* Ge-substituted anatase TiO2 (3 Ge on Ti sites per 8 formula units), stress-free P2 structure, one SQS configuration: r2SCAN+rVV10 (remark: not checked against measurements) shortest unit-cell edge 3.739 angstrom, intermediate unit-cell length 3.739 angstrom, largest unit cell length 9.429 angstrom, volume per formula unit 32.96 Å^3, largest atomic shift from an ideal position 0.09 angstrom
* anatase TiO2:Gd (2 Gd replacing Ti, 1 O vacancy, 12-formula-unit cell), energetically preferred among sampled configurations, mechanically free, P1 structure: r2SCAN+rVV10 (remark: not checked against measurements; the anatase cell is partly reconstructed) shortest unit-cell edge 3.601 angstrom, intermediate unit-cell length 3.626 angstrom, largest unit cell length 10.785 angstrom, volume per formula unit 34.20 Å^3, largest atomic shift from an ideal position 1.33 angstrom
* anatase TiO2:Ca (1 Ca replacing Ti, 1 O vacancy, 16-formula-unit cell), lowest-energy configuration found, zero stress, space group Pm: r2SCAN+rVV10 (remark: not checked against measurements) shortest unit-cell edge 3.777 angstrom, intermediate unit-cell length 3.789 angstrom, largest unit cell length 9.792 angstrom, volume per formula unit 35.03 Å^3, largest atomic shift from an ideal position 0.59 angstrom
* defect-pyrochlore BaZrO3, stress-free, space group Fd-3m: r2SCAN+rVV10 (remark: not checked against measurements; the defect-pyrochlore cell's phonons weren't tested) shortest unit-cell edge 10.900 angstrom, intermediate unit-cell length 10.900 angstrom, largest unit cell length 10.900 angstrom, volume per formula unit 80.94 Å^3, largest atomic shift from an ideal position 0.15 angstrom
* (Ta, N)-codoped TiO2 in the α-PbO2 structure (2 Ta_Ti + 2 N_O in 8 f.u.), lowest-energy configuration found, relaxed to zero stress, space group P-1: r2SCAN+rVV10 (remark: not checked against measurements; the α-PbO2-type cell's phonons weren't tested) shortest unit-cell edge 4.591 angstrom, intermediate unit-cell length 4.950 angstrom, largest unit cell length 5.553 angstrom, volume per formula unit 31.55 Å^3, largest atomic shift from an ideal position 0.09 angstrom
* Sn-substituted α-PbO2-type TiO2 (3 Sn_Ti per 8 f.u.), stress-free P1 structure, one SQS configuration: r2SCAN+rVV10 (remark: not checked against measurements; the α-PbO2-type cell's phonons weren't tested) shortest unit-cell edge 4.623 angstrom, intermediate unit-cell length 4.997 angstrom, largest unit cell length 5.611 angstrom, volume per formula unit 32.40 Å^3, largest atomic shift from an ideal position 0.13 angstrom
* α-PbO2-type TiO2 with 2 In substituted for Ti and 1 O vacancy per 12 formula units, energetically preferred among sampled configurations, mechanically free, P1 structure: r2SCAN+rVV10 (remark: not checked against measurements; the α-PbO2-type cell's phonons weren't tested) shortest unit-cell edge 4.606 angstrom, intermediate unit-cell length 4.973 angstrom, largest unit cell length 5.567 angstrom, volume per formula unit 31.88 Å^3, largest atomic shift from an ideal position 0.47 angstrom
* brookite TiO2 with 1 Al for Ti and 1 F for O in 8 formula units, energetically preferred among sampled configurations, mechanically free, P1 structure: r2SCAN+rVV10 (remark: not checked against measurements; the brookite cell's phonons weren't tested) shortest unit-cell edge 5.098 angstrom, intermediate unit-cell length 5.419 angstrom, largest unit cell length 9.125 angstrom, volume per formula unit 31.51 Å^3, largest atomic shift from an ideal position 0.14 angstrom
* α-PbO2-type TiO2 with 2 Gd substituted for Ti and 1 O vacancy per 16 formula units, energetically preferred among sampled configurations, mechanically free, P1 structure: r2SCAN+rVV10 (remark: not checked against measurements; the α-PbO2-type cell is partly reconstructed; the α-PbO2-type cell's phonons weren't tested) shortest unit-cell edge 4.707 angstrom, intermediate unit-cell length 5.004 angstrom, largest unit cell length 5.410 angstrom, volume per formula unit 31.79 Å^3, largest atomic shift from an ideal position 1.84 angstrom
* brookite TiO2 with 1 Al for Ti and 1 Sb for Ti in 8 formula units, energetically preferred among sampled configurations, mechanically free, P1 structure: r2SCAN+rVV10 (remark: not checked against measurements; the brookite cell's phonons weren't tested) shortest unit-cell edge 5.151 angstrom, intermediate unit-cell length 5.425 angstrom, largest unit cell length 9.149 angstrom, volume per formula unit 31.96 Å^3, largest atomic shift from an ideal position 0.16 angstrom
* TiO2 (α-PbO2 prototype, 8 f.u.) with 1 Mg-for-Ti and 1 W-for-Ti substitutions, energetically preferred among sampled configurations, mechanically free, C2 structure: r2SCAN+rVV10 (remark: not checked against measurements; the α-PbO2-type cell's phonons weren't tested) shortest unit-cell edge 4.551 angstrom, intermediate unit-cell length 4.919 angstrom, largest unit cell length 5.544 angstrom, volume per formula unit 31.02 Å^3, largest atomic shift from an ideal position 0.14 angstrom
* α-PbO2-type TiO2 with 2 Zn for Ti and 2 O vacancies in 8 formula units, energetically preferred among sampled configurations, mechanically free, P1 structure: r2SCAN+rVV10 (remark: not checked against measurements; the α-PbO2-type cell is probably only metastable; the α-PbO2-type cell is partly reconstructed; the α-PbO2-type cell's phonons weren't tested) shortest unit-cell edge 4.802 angstrom, intermediate unit-cell length 4.983 angstrom, largest unit cell length 5.368 angstrom, volume per formula unit 31.06 Å^3, largest atomic shift from an ideal position 1.13 angstrom